DFT results

| Crystal | Symmetry | System | Theory | Mean outward shift of the defect site's first shell of neighbours [Å] | Largest shift of a host atom [Å] |
|---|---|---|---|---|---|
| NbWV2S8 | P3m1 | neutral S vacancy (site 6 of 8), 36-atom cell | r2SCAN+D3(BJ) | 0.346 | 1.467 |
| Hf2Zr5NbN8 | P2/m | neutral Zr-on-Hf antisite, 32-atom cell | r²SCAN | 0.049 | 0.093 |
| Y₅NiPb₃ | P6₃/mcm, no. 193 | neutral antisite yttrium on the nickel sublattice, 36-atom cell | r²SCAN | 0.477 | 0.560 |
| TaRuB | Pmma | neutral Ru vacancy (3-fold site), 36-atom cell | r²SCAN | -0.058 | 0.124 |
| La₈Sn₅Te | I4̄, no. 82 | neutral missing lanthanum atom (site 1 of 2), 28-atom cell | r²SCAN | -0.016 | 0.398 |
| BaSrPBr | R3m, no. 160 | neutral missing strontium atom, 28-atom cell | r²SCAN | 0.175 | 0.216 |
| TiPdCuIn | F4̄3m, no. 216 | neutral antisite indium on the copper sublattice, 32-atom cell | r²SCAN | 0.106 | 0.111 |
| Hf₂VSnS₈ | P2/m, no. 10 | neutral missing hafnium atom, 36-atom cell | r2SCAN+D3(BJ) | 0.005 | 0.474 |